Calculated properties

r2SCAN+rVV10 predicts that BiCr3Se6 (C2/m) has a lead of parallel spins over the best other order of 10 meV per magnetic atom.
r2SCAN+rVV10 gives BaCrTe2 (Cmcm) a lead of parallel spins over the best other order of -128 meV per magnetic atom.